## tetragonal V₄CoAg (No. 123)
PBEsol+DMFT results
largest long-lived d-shell local moment in the paramagnetic state: 0.353 μ_B
highest instantaneous on-site magnetic moment of the d electrons: 1.990 μ_B
quasiparticle mass renormalisation: 1.403

## HfTiVN3 (P3m1), +0.8% biaxial strain in the (0001) plane
PBEsol+DMFT results
largest long-lived d-shell local moment in the paramagnetic state: 1.647 μ_B
highest instantaneous on-site magnetic moment of the d electrons: 2.280 μ_B

## MoTiSe2Te2 (P2/m)
PBEsol+DMFT results
largest long-lived d-shell local moment in the paramagnetic state: 0.648 μ_B
highest instantaneous on-site magnetic moment of the d electrons: 1.957 μ_B
quasiparticle mass renormalisation: 1.398

## trigonal HfTaNbC₃ (No. 156), +1.2% (11-20) biaxial strain
PBEsol+DMFT results
largest long-lived d-shell local moment in the paramagnetic state: 0.056 μ_B
highest instantaneous on-site magnetic moment of the d electrons: 1.656 μ_B
quasiparticle mass renormalisation: 1.026

## orthorhombic ScCo₂BSi (No. 42)
PBEsol+DMFT results
largest long-lived d-shell local moment in the paramagnetic state: 0.064 μ_B
highest instantaneous on-site magnetic moment of the d electrons: 1.387 μ_B
quasiparticle mass renormalisation: 1.176

## L12 Mn₃Ge, -1% (001) biaxial strain
PBEsol+DMFT results
largest long-lived d-shell local moment in the paramagnetic state: 2.792 μ_B
highest instantaneous on-site magnetic moment of the d electrons: 3.167 μ_B

## VCo (Pm-3m)
PBEsol+DMFT results
largest long-lived d-shell local moment in the paramagnetic state: 0.820 μ_B
highest instantaneous on-site magnetic moment of the d electrons: 1.989 μ_B
quasiparticle mass renormalisation: 2.230

## hexagonal NbAuAl (No. 194)
PBEsol+DMFT results
largest long-lived d-shell local moment in the paramagnetic state: 0.245 μ_B
highest instantaneous on-site magnetic moment of the d electrons: 1.795 μ_B
quasiparticle mass renormalisation: 1.193